Computed values

| Compound | Symmetry | Case | Method | Remark | Defect formation energy [eV] |
|---|---|---|---|---|---|
| SnSiGe2 | No. 1 | neutral silicon vacancy (V_Si) (site 3 of 3), 24-atom simulation cell, with respect to the elemental phases | WC | doubtful: it includes the strain energy of another functional's geometry | 0.59 |
| ReRuB4 | P-6m2 | neutral B vacancy (site 1 of 2), 24-atom cell, from the pure elements | r²SCAN+rVV10 | doubtful: it includes the strain energy of another functional's geometry | 2.43 |
| SnGe2SiO8 | No. 12 | neutral oxygen vacancy (V_O) (next to 2 Ge and 1 Si), 36-atom simulation cell, with respect to the elemental phases | DFT-LDA | doubtful | 4.97 |
| CSi7 | No. 115 | neutral carbon vacancy (V_C), 32-atom supercell, C-rich conditions | DFT (PBEsol) | - | 0.44 |